Computed values

Task: estimate the r²SCAN result for Ca6ZrO8 (Fm-3m).
Answer: electron effective mass for density of states calculations 1.7 m₀, effective conduction band density of states (300 K) 5.8e+19 cm⁻³, energy separation between the two lowest conduction bands 0.00 eV, hole mass 4.1 m₀, hole DOS effective mass 12 m₀ and VB effective density of states at 300 K 9.9e+20 cm⁻³

Q: What does HSE06 give for K3CrW2O9 (P-3m1)?
A: The computed bandgap is 3.2 eV.

Task: estimate the r2SCAN+rVV10 result for SrSmCuTe3 (Cmcm).
Answer: m*h,∥c 0.36 m₀, hole mass along the a-axis 0.59 m₀ and b-axis hole effective mass 1.2 m₀

Q: What does r2SCAN+rVV10 give for cesium chloride (CsCl2) (I4/mmm, No. 139)?
A: The effective mass of electrons is 3.10 m₀.

Task: estimate the r²SCAN result for BaCaRhIn2 (P4/mmm).
Answer: shortest Rh–In distance 2.64 Å, shortest Ca–Rh distance 2.65 Å and shortest Ba–Ca distance 3.73 Å

Q: What does r²SCAN give for intermetallic WMnRh6 (P4/mmm, No. 123)?
A: The tungsten 5d density of states at the Fermi energy per eV per tungsten atom is 0.40, the manganese 3d density of states at the Fermi energy per eV per manganese atom is 0.37 and the rhodium 4d density of states at the Fermi energy per eV per rhodium atom is 0.65.

Q: What does HSE06 give for sodium thallium neptunium bromide (NaTl2NpBr8) (P2/m, No. 10)?
A: The computed smallest direct gap is 0.29 eV.

Task: estimate the r2SCAN+rVV10 result for yttrium silver zirconium telluride (Y3Ag3ZrTe8) (R-3m, No. 166).
Answer: mean Bader basin volume V_Bader of Ag 20.6 Å³, mean Bader basin volume V_Bader of Y 16.4 Å³, mean Bader basin volume V_Bader of Zr 15.4 Å³ and mean Bader basin volume V_Bader of Te 40.6 Å³

Task: estimate the r²SCAN result for lithium ruthenium palladium silicide (LiRuPdSi) (F-43m, No. 216).
Answer: L* 77, a* coordinate in CIELAB color space -2, b* 5 and C*ab 6

Q: What does r²SCAN give for calcium nickel antimonide (CaNiSb) (Pnma, No. 62)?
A: The unscreened free-electron (Drude) plasma energy is 3.38 eV, the minimum principal-axis bare plasma energy ħω_p,min is 2.68 eV, the lowest-energy plasmon is 14.89 eV, the opaque-surface solar absorptance α_sol is 56 %, the luminous transmittance T_lum for a 10 nm thin film is 34 % and the spectral width of the hyperbolic regime is 0.00 eV.

Task: estimate the r²SCAN result for calcium aluminum silicide (CaAlSi2) (P-3m1, No. 164) (remark: metallic, and in good metals electrons carry most of the heat).
Answer: Pugh's ratio B/G 1.59, speed of sound (longitudinal) 6.93 km s⁻¹, S-wave velocity VS 4.05 km s⁻¹, average elastic wave velocity vm 4.49 km s⁻¹, Debye temperature 484 K and κ_min 1.1 W/m-K

Task: estimate the r²SCAN result for strontium lead oxide (Sr5PbO6) (C2/m, No. 12).
Answer: V/N 17 Å^3/atom